crystal & case & theory & remark & result \\
\hline
ferroelectric orthorhombic zirconium(IV) oxide & C_{O}, substitutional site 4a, first coordination shell 3 × Zr and 1 × O, average site-to-neighbour distance 2.23 Å & DD-RSH-CAM & - & transition level ε(4+/3+) measured from the VBM 3.18 eV; transition level ε(4+/3+) measured down from the CBM 3.29 eV; transition level ε(3+/2+) measured from the VBM 3.66 eV; transition level ε(3+/2+) measured down from the CBM 2.81 eV; transition level ε(2+/0) measured from the VBM 3.67 eV; transition level ε(2+/0) measured down from the CBM 2.79 eV \\
the reaction W((CH3)3CN)(N(CH3)2)* → W(N(CH3)2)* + (CH3)3CN* on Si-terminated tetragonal WSi2(112) & - & RPBE//rev-vdW-DF2 & this method puts whole depositions too far uphill & reaction energy at infinite separation of the adsorbed species 0.41 eV \\
amorphous In-Ga-Zn oxide (In:Ga:Zn = 5:1:3) & O atom (neighbours Ga at 1.82 Å (which has 4 O), Ga at 1.87 Å (3 O), Zn at 2.04 Å (5 O); 3.13 Å from the defect) at an O vacancy (charge 0; the missing O was bonded to 1 Ga and 2 Zn; nearest metals Ga at 1.6 Å, Zn at 1.7 Å, Zn at 1.8 Å, In at 3.0 Å and Ga at 3.4 Å), 1 eV broadening, energy scale calibrated to ZnO's measured peak & r2SCAN with half a core hole & not checked against measurements; a learned potential made the glass & cross section at the 1st of 3 maxima in the O K-edge NEXAFS spectrum 0.35 Mb; maximum cross-section σ_max of O K-edge absorption peak 2 of 3 1.37 Mb; O K-edge XAS peak height (absolute cross section, 3rd of 3 peaks) 0.70 Mb \\
the gas-phase dissociative ionization e⁻ + AlH2(OSiH3) → AlH(OSiH3) + H⁺ + 2 e⁻ & - & PBE0-D3(BJ)//ωB97X-D3(BJ) & not checked against measurements & thermodynamic threshold (T = 0 K) 17.01 eV \\
Σ89 (994)[1-10] symmetric tilt grain boundary in bcc Ta & - & r2SCAN & this method missed its lab check; may depend on the cell's size & grain boundary energy per unit area 1.370 J/m^2; GB excess volume per unit area 0.14 angstrom \\
clean C54-TiSi2(001) & reaction C4H10O3P* → C4H10O2P* + O* at a full inhibitor layer of butylphosphonic acid (bound by BuPO3H2 → PC4H10O3* + H*; 3.8 per nm²), in-plane cell area 1.57 nm² & transition-state theory on rev-vdW-DF2//r2SCAN+rVV10 & r2SCAN+rVV10 missed its lab check on layers' densities and losses; a higher saddle may lie on the way; the products may lie far above their lowest places; the slab has a lower form & log kb (base 10, backward reaction, s⁻¹) at 250 °C 1.7 \\
InGaZnO4 in a low-density amorphous state at 5.24 g/cm³ & O vacancy holding one H (charge 0; as H on metal; the missing O was bonded to 2 In and 1 Zn; nearest metals In at 1.8 Å, In at 1.9 Å, Zn at 2.2 Å, Zn at 2.5 Å and In at 3.5 Å) & r2SCAN & not checked against measurements; a learned potential made the glass; this form is never the stable one in HSE06 & rms width of the whole ESR spectrum from In, Ga and H hyperfine coupling 284.3 mT; standard deviation σ of the entire In, Ga and H hyperfine pattern in ESR after removing the nucleus with the largest contribution 65.1 mT; fractional spin participation ratio in a supercell of approximately 170 atoms 0.055 \\
a-InGaZnO (In:Ga:Zn = 10:1:1) & O atom (bonded to 3 In and 1 Zn; 3.70 Å from the defect) at interstitial H (charge +1; as a hydroxyl; nearest metals In at 2.5 Å, In at 2.7 Å, Zn at 2.7 Å, In at 2.9 Å and In at 3.1 Å) & HSE06 on r2SCAN geometries & such values missed their lab check; a learned potential made the glass; the sign means little, as η is near 1 & ¹⁷O quadrupolar coupling constant C_Q 0.65 MHz \\